Calculated properties

compound, functional, hole mobility at p = 10¹⁹ cm⁻³ and 900 K (AMSET) [cm² V⁻¹ s⁻¹]
full-Heusler Ru₂TiSi, "AMSET without the carriers' screening of phonons (r²SCAN's bands fitted to HSE06's, with spin-orbit coupling)", 91